HSE06 gives WRuGe in F-43m, No. 216 a calculated energy band gap of 0.36 eV. r2SCAN+U gives Li6Mg3CrGe2O12 in P1, No. 1 a calculated energy band gap of 2.49 eV. r2SCANh predicts that BaLaGaTiO6 in F-43m has a calculated energy band gap of 4.43 eV. HSE06 gives LuYO3 in P63/mmc, No. 194 a calculated energy band gap of 4.81 eV.